At the r2SCAN with HSE06 band edges level, the hydrogen interstitial (H_i) in silver manganese oxide (AgMnO4) [P21/c] (in equilibrium with the phases into which the crystal would decompose) (remark: further charges may be stable) shows a defect formation enthalpy with the Fermi energy at midgap of 0.66 eV.

At the r2SCAN+rVV10 with HSE06 band edges level, a vanadium-on-copper substitution in CdCu2GeSe2Te2 [C2] (remark: further charges may be stable) shows an ε(+1/+2) − Ev of 0.21 eV and an Ec − ε(+1/+2) of 0.58 eV.

At the DFT (r2SCAN) level, the (100) surface of SmNiO3 [Pnma] (ending in 2 O over Sm) shows a work function Φ of 5.8 eV.

At the hybrid DFT (HSE06) level, the carbon-germanium pair (C_O–Ge_In) in bixbyite In2O3 shows a complex binding energy (> 0 is attractive) for Fermi level at the conduction band minimum of 1.00 eV and a complex binding energy (> 0 is attractive) for neutral pair from neutral constituents of 1.00 eV.

At the DFT (r2SCAN) level, a random alloy of RhIn0.75Mn0.25 [Pm-3m] shows a mean separation between nearest-neighbor rhodium and indium atoms of 2.75 Å and a mean separation between nearest-neighbor rhodium and manganese atoms of 2.73 Å.

According to DFT (r2SCAN), a (10-11)-oriented surface of Ti-Al compound Ti3Al [P63/mmc] (outermost layer TiAl, subsurface 2 Ti) has an E_surf of 2.2 J/m².

According to r2SCAN+U, a (10-11)-oriented surface of iron chromium oxide (FeCrO3) [R-3] (outermost layer O, subsurface Fe, from the bulk band edges) has a valence band maximum below the vacuum level of 6.1 eV.

According to r2SCAN with HSE06 band edges, a silver vacancy defect (Vac_Ag) in AgPS4Zn [Pna21] (in the growth that favours it most) (remark: further charges may be stable) has a defect formation enthalpy with the Fermi energy at midgap of -0.29 eV.